Calculated properties

1. Ni3(Se2O7)(SeO4)2 (C2/m): r2SCAN+U+rVV10 ΔEf -0.87 eV atom⁻¹
2. koechlinite (Bi2MoO6): r2SCAN ΔEf -1.75 eV atom⁻¹
3. Pb2Lu17Ta5O42 (P1): HSEsol ΔEf -3.34 eV atom⁻¹
4. Pd22Se3 (C222): r2SCAN ΔEf -0.07 eV atom⁻¹
5. BiInTe (Pnma): r2SCAN+rVV10 ΔEf -0.30 eV atom⁻¹
6. Li2TiGeO5 (P4/nmm): r2SCAN+rVV10 ΔEf -2.57 eV atom⁻¹
7. CsZr14S12 (Cmmm): r2SCAN ΔEf -1.60 eV atom⁻¹
8. CoTi2Ta2NbO12 (Cmm2): r2SCAN ΔEf -2.91 eV atom⁻¹